Computed values

[r2SCAN+rVV10] surface-fluorinated α-Al2O3(0001), 15.3 F nm⁻², ligand transfer F* + SiCl2(CH3)2 → Cl* + SiFCl(CH3)2, which hands Cl to a top Al atom (originally bonded to 3 O and 3 F), 1.37 nm² supercell (remark: a surface atom is also pulled from its site; the product has a lower form): d_Cl-Al (new bond, product) = 2.06 Å